Computed values

formula & symmetry & case & theory & remark & result \\
\hline
TiN(111), with a full layer of O in the places of the next N, and H on one O in three & - & Xe atom (no bond to the surface) of reacted XeF2 (split into Xe (with no bond to the surface) and 2 × F (on Ti)), coverage 1.08 per nm² & RPBE ΔSCF on r²SCAN+rVV10 geometries & its lab check passed, but had no case like this; an idealized termination; other products may be lower; the hole is probably overscreened in this small cell & Xe 3d5/2 core-level binding energy (CLBE, Fermi-level reference, aligned to one measured peak) 671.49 eV \\
free-standing HfO2 slab (parent phase: tetragonal P42/nmc, orientation: (100), cation layers: 4) & - & indexed with a = 3.6 Å, b = 3.6 Å, c = 5.2 Å, no adsorbates & r²SCAN+rVV10 & not checked against measurements; the film left that phase as it relaxed, and what it became depends on the search; the k-mesh can miss a band edge & E_vac − E_VBM averaged over both surfaces 6.06 eV; electron affinity χ (two-surface average) 1.84 eV; theoretical bandgap (counting any surface states) 4.22 eV \\
an isolated pair of neutral Y and Re atoms & - & lowest electronic state found, spin-unrestricted & scalar-relativistic r²SCAN & - & ⟨S^2⟩ at 1.4 Å separation 0.00; ⟨S^2⟩ at 1.5 Å separation 0.00; ⟨S^2⟩ at 1.6 Å separation 0.00; ⟨S^2⟩ at 1.8 Å separation 2.02; ⟨S^2⟩ at 2 Å separation 2.24; ⟨S^2⟩ at 2.2 Å separation 2.34 \\
interstitial F in a stack of amorphous HfO2 between TiN(001) electrodes with 5.2 more O per nm² & - & 2.5 Å from the electrode's outer plane at interface 1, 8.6×10¹³ per cm² & GGA-PBEsol & one site in one model; includes a wider rearrangement of the stack; only its sign was checked against measurements & ΔΦB,n (> 0 when the effective work function increases) 0.03 eV \\
adsorbate-free Mo(110) & - & Ru atom (in O2Ru; bonded to 2 O, and to 4 Mo of the surface) of reacted RuO4 (split into ORu (on Mo) and 3 × O (on Mo)), coverage = 0.89/nm2 & r²SCAN ΔSCF on r²SCAN+rVV10 geometries & not checked against measurements; other products may be lower; less sure for a transition metal in a compound & shift in Ru 3d5/2 core ionisation energy (binding energy plus adsorbate-free surface work function) relative to ruthenium attached to 4 O in RuO4 gas -11.77 eV; initial-state component of the Ru 3d5/2 XPS chemical shift with respect to Ru coordinated by 4 O in gaseous RuO4, after addition of the adsorbate-free substrate's work function -7.45 eV; relaxation contribution to the Ru 3d5/2 chemical shift relative to Ru bonded to 4 O in the free RuO4 molecule, after addition of the adsorbate-free substrate's work function -4.32 eV \\
Si(111) surface with each topmost Si atom capped by one CH3 & - & surface Si atom (bonded to 3 Si, and to O of the adsorbate; 2.7 Å below the adsorbate-free surface's top heavy atom) beside reacted H2O2 (split into H2O (with no bond to the surface) and O (on Si)), coverage = 0.87/nm2 & r²SCAN ΔSCF on r²SCAN+rVV10 geometries & other products may be lower & EB(Si 2p3/2) (adsorbate-free surface E_vac = 0, calibrated to one experimental line) 103.60 eV; EB(Si 2p3/2) − EB(substrate Si 2p3/2) 0.55 eV; initial-state component of the Si 2p3/2 binding energy shift with respect to the substrate line 0.19 eV; final-state relaxation term in BE(Si 2p3/2) − BE(substrate Si 2p3/2) 0.36 eV \\
amorphous multicomponent oxide with In, Ga and Zn cations in a mole ratio of 2:2:1 & - & O atom (bonded to 1 In, 2 Ga and 1 Zn; 3.84 Å from the defect) at interstitial H (charge -1; as H on metal; nearest metals In at 1.9 Å, In at 2.0 Å, Ga at 2.8 Å, Ga at 3.0 Å and In at 3.3 Å) & r²SCAN & such values missed their lab check; a learned potential made the glass; usually not the lowest form at this charge & oxygen-17 quadrupolar coupling C_Q 3.17 MHz; EFG asymmetry parameter η 0.43 \\
Si dangling bond (backed by three C) with P in place of the Si near the interface of SiO2 on the polar faces of 4H-SiC (model 3) & - & d = 0.7 Å into 4H-SiC, interface 1: SiO2/Si-face 4H-SiC(0001) & HSE06 & one site in one model; this method missed its lab check & P-31 isotropic hyperfine constant (A_iso) on the maximum-spin atom, charge state +1 925.7 MHz \\
amorphous multicomponent oxide with In, Ga and Zn cations in a mole ratio of 5:1:6 & - & Ga atom (with a share of the trapped electrons; neighbours O at 1.96, 1.97 and 1.99 Å; nearest metal Zn at 2.54 Å; 1.52 Å from the defect) at an O vacancy (charge 0; the missing O was bonded to 1 In, 1 Ga and 1 Zn; nearest metals Ga at 1.5 Å, Zn at 1.7 Å, In at 2.4 Å, Zn at 3.2 Å and In at 3.7 Å) & LAK ΔSCF on r²SCAN geometries & not checked against measurements; a learned potential made the glass & Ga 2p binding energy relative to the average for gallium in the defect-free film -0.31 eV \\
elementary step COOH* + * → CO* + OH* on Ir(211) & - & - & rev-vdW-DF2 & this method missed its lab check & activation barrier relative to the adsorbed reactant 0.43 eV \\
amorphous In-Ga-O with In:Ga = 1:5 & - & O atom (bonded to 1 In and 2 Ga; 2.49 Å from the defect) at an O vacancy holding two H (charge 0; as two H on metals; the missing O was bonded to 1 In and 3 Ga; nearest metals Ga at 2.1 Å, Ga at 2.1 Å, In at 2.3 Å, Ga at 2.8 Å and In at 3.5 Å) & r²SCAN & such values missed their lab check; a learned potential made the glass & oxygen-17 quadrupolar coupling C_Q 3.54 MHz; EFG asymmetry parameter η 0.74 \\
clean tungsten (110) surface & - & reaction [C6H4N3]H* + HfCl4 → [C6H4N3]HfCl3* + HCl at a full inhibitor layer of benzotriazole (bound by benzotriazole → C6H5N3*; 2.0 per nm²), surface cell area 1.48 nm² & r²SCAN+rVV10 & not checked against measurements & ΔE, separated reactants → adsorbed products -0.30 eV; overall reaction energy, separated reactants to separated products 0.17 eV \\
wurtzite-structure GaN with 25% of its cation sites occupied by Yb & - & σ = 0, single SQS configuration, Ga36Yb12N48 & r²SCAN+rVV10 & not checked against measurements & static relative permittivity εr normal to c at constant strain 10.41; static dielectric tensor component ε33 at fixed strain 12.63 \\
copper (111) surface, bare before adsorption, with 13.7 × 10¹⁴ S atoms/cm² adsorbed & - & reaction H2S(g) → S(surface) + H2(g), 0.66 nm² supercell & rev-vdW-DF2//r²SCAN+rVV10 & r2SCAN+rVV10 missed its lab check; a rebuilt layer, which a real surface needn't reach & mean reaction energy between zero coverage and this coverage -0.72 eV \\
alpha-quartz SiO2 & P3221 & interstitial Si, charge +2, atom: Si with 2 O at 1.62 to 1.99 Å, part of the defect & HSE06 ΔSCF on r²SCAN geometries & such values missed their lab check; the frozen core may make Si's shifts 10 to 20% too large & binding-energy shift of the Si 2p photoemission peak from its position in the defect-free material 1.22 eV \\
ZnInGaO4 & R3m & interstitial K & DD-RSH-CAM & a lower state may be missing; this method missed its lab check & highest stable charge state 1 e; lowest thermodynamically stable charge state 0.00 e \\